DFT results

Compound  Symmetry  Method  Result
SiPBr  Ima2  PBE+D3(BJ)  E_f -0.08 eV per atom
SrSc2NiO5  I4/mcm  r2SCAN  largest local spin magnetic moment μ_spin 1.520 Bohr magnetons
SnCdO2  P4/nmm  LDA  E_f -1.09 eV per atom
K3NiVO4  Cmcm  PBE+U  computed k-mesh bandgap (can be wider than the actual bandgap, values under 0.1 eV given as 0) 1.98 eV